Simulation summary

Task: estimate the rev-vdW-DF2 result for gaseous Ni(thd)2(C7H18N2) (C7H18N2 has SMILES CN(C)CCCN(C)C) (from the crystal with space group P21/c, 4 formula units per primitive cell, an ordered model of a disordered crystal).
Answer: dipole moment 2.68 D, mean Ni-O bond length 2.008 Å and mean Ni-N bond length 2.226 Å

Task: estimate the ωB97X-D3(BJ) result for gaseous Ta(CH3CH(CH3)O)I4.
Answer: dipole moment 4.64 D

Q: What does rev-vdW-DF2 give for gaseous Sm(C2H12B2N)3(thf) (C2H12B2N has SMILES [BH3-][N+]([BH3-])(C)C) (from the crystal with space group Pca21, 8 formula units per primitive cell)?
A: The dipole moment is 4.28 D, the mean Sm-O bond length is 2.515 Å and the mean Sm-B bond length is 2.826 Å.

Task: estimate the rev-vdW-DF2 result for gaseous Mg(C7H19Si2)2(C4H10O) (C7H19Si2 has SMILES C[Si](C)(C)[CH-][Si](C)(C)C, C4H10O has SMILES CCOCC) (from the crystal structure (C2221, Z = 2, primitive cell)).
Answer: dipole moment 6.33 D, mean Mg-O bond length 2.088 Å and mean Mg-C bond length 2.140 Å

Task: estimate the ωB97X-D3(BJ) result for gaseous W(CH3O)3F3.
Answer: dipole moment 3.92 D

Task: estimate the ωB97X-D3(BJ) result for gaseous GeH3SiHI2.
Answer: dipole moment 1.19 D

Q: What does ωB97X-D3(BJ) give for gaseous RuHF(CO)3?
A: The dipole moment is 2.55 D.

Q: What does ωB97X-D3(BJ) give for gaseous Hf(CH3O)3(PH2)?
A: The dipole moment is 3.76 D.

Task: estimate the ωB97X-D3(BJ) result for gaseous Ni(SiCl3)(tmeda)Cl (tmeda: tetramethylethylenediamine) (remark: a ground state's spin is unsure).
Answer: dipole moment 9.16 D

Q: What does ωB97M-V without VV10//ωB97X-D3(BJ) give for gaseous TiCl4(thf) (name: tetrachloro(tetrahydrofuran)titanium)?
A: The dipole moment is 6.12 D.

Task: estimate the ωB97X-D3(BJ) result for gaseous RuH(PhEt)F (PhEt: ethylbenzene).
Answer: dipole moment 5.59 D

Task: estimate the ωB97X-D3(BJ) result for gaseous Ta(N(CH3)2)4(OSiH3).
Answer: dipole moment 2.58 D

Task: estimate the ωB97M-V without VV10//ωB97X-D3(BJ) result for gaseous V(OH)(OEt)3 (name: triethoxo(hydroxo)vanadium).
Answer: dipole moment 1.90 D

Task: estimate the ωB97X-D3(BJ) result for gaseous Sn(CH3CH2O)(CH3)3.
Answer: dipole moment 1.93 D

Task: estimate the ωB97X-D3(BJ) result for gaseous InH3.
Answer: dipole moment 0.00 D

Task: estimate the ωB97X-D3(BJ) result for gaseous Mo(CH3)Cp2Cl.
Answer: dipole moment 5.47 D

Task: estimate the ωB97X-D3(BJ) result for gaseous Rh(SiCl3)(cod) (cod: 1,5-cyclooctadiene).
Answer: dipole moment 4.87 D

Task: estimate the rev-vdW-DF2 result for gaseous Tb(thd)3(C7H10N2) (C7H10N2 has SMILES CN(C)c1ccncc1) (from the crystal structure (P21, Z = 2, primitive cell)).
Answer: dipole moment 7.59 D, mean Tb-O bond length 2.294 Å and mean Tb-N bond length 2.533 Å

Q: What does ωB97X-D3(BJ) give for gaseous Ru(acac)2Cl (acac: acetylacetonate)?
A: The dipole moment is 2.45 D.

Q: What does ωB97X-D3(BJ) give for gaseous Ta(CH3CH2O)Cl4?
A: The dipole moment is 3.88 D.

Task: estimate the ωB97X-D3(BJ) result for gaseous Rh(CH3CH(CH3)O)F5 (remark: spin-contaminated; a ground state's spin is unsure; a species has a lower, rearranged form).
Answer: dipole moment 7.64 D

Q: What does ωB97X-D3(BJ) give for gaseous Ga(CH3N(CH3)NH)F2?
A: The dipole moment is 4.12 D.

Q: What does ωB97X-D3(BJ) give for gaseous SiBr3OOH?
A: The dipole moment is 1.44 D.

Task: estimate the rev-vdW-DF2 result for gaseous OsC10H17, the monomer of Os2(C5Me5)2H4 (derived from the crystal (space group P2/c, 2 formula units per primitive cell)).
Answer: dipole moment 3.91 D and lowest harmonic wavenumber 47 cm-1